Computed values

CaCuAl (Pnma) by r2SCAN -> calcium electric field gradient (V_zz) 1.83 ×10²¹ V/m², η_Q(Ca) 0.14, magnitude of C_Q(Ca) 1.80 MHz, maximum calcium nuclear quadrupole resonance (NQR) frequency 0.386 MHz, copper electric field gradient (V_zz) 4.79 ×10²¹ V/m², η_Q(Cu) 0.09
ordered Cs2K0.5Na0.5Sb (P-6m2) by r²SCAN+rVV10 -> ab-plane effective electron mass 0.19 mₑ, m_e* along c 0.24 mₑ
C7H5N4Tl (C2/c) by r²SCAN+rVV10 -> electron mass parallel to the b-axis 2.1 mₑ, m_e* along c 5.7 mₑ
Mg2Pd5P (Pbam) by r2SCAN -> NN Pd–P separation 2.44 angstrom, NN Mg–Pd separation 2.65 angstrom